## Mn$_{5}$Ga (Cmmm), +1% (001) biaxial strain
DFT-LDA results
net moment: 0.55 μB per atom

## CaMgMnGa$_{2}$ (P4/mmm)
TASK results
net moment: 0.43 μB per atom

## InFeI$_{3}$ (C2/m)
rev-vdW-DF2 results
net moment: 0.80 μB per atom

## CrSn$_{4}$C$_{5}$ (P3m1)
r²SCAN+rVV10 results
net moment: 0.20 μB per atom

## VNi (Pm-3m)
r²SCAN+rVV10 results
net moment: 1.19 μB per atom

## OsTlBr$_{6}$ (R-3m), +1.5% [11-20] uniaxial strain
optB88-vdW results
net moment: 0.00 μB per atom

## U2OsC2 (I4/mmm), +3.6% biaxial strain in the (001) plane
DFT (PBEsol) results
net moment: 0.07 μB per atom

## Nb$_{2}$Fe$_{3}$Co (R-3m)
MS-PBEl results
net moment: 0.83 μB per atom